{"compound": "La-doped polar orthorhombic HfO2 (Pca2₁) with La on 6.25% of cation sites and charge-compensating vacancies on 1.56% of O sites", "system": "(111)-oriented film at +3% biaxial strain, single Hf30La2O63 special quasirandom structure", "method": "r²SCAN+rVV10", "density [g/cm³]": 9.866, "effective polar phonon frequency [cm-1]": 245}
{"compound": "structurally amorphous Ru60Al15O25", "system": "generated by melt quenching", "method": "PBEsol", "remark": "its elements have begun to separate, so it may depend on the cell's size; a learned potential made the glass", "density [g/cm³]": 8.83}
{"compound": "tetragonal P42/nmc HfO2 with Sc and Mo substituting 6.25% and 3.12% of the cations, respectively", "system": "cell and ions relaxed to zero stress, single Hf29Sc2MoO64 SQS cell", "method": "r²SCAN+rVV10", "density [g/cm³]": 10.060, "effective polar phonon frequency [cm-1]": 175}
{"compound": "solid Fe(C8H9O2)2 (C8H9O2 has SMILES CCOC([O-])=C1C=CC=C1)", "system": "crystalline molecular solid, P21/c symmetry, primitive-cell Z = 4", "method": "rev-vdW-DF2", "density [g/cm³]": 1.536, "lattice constant along the unique axis [Å]": 10.085}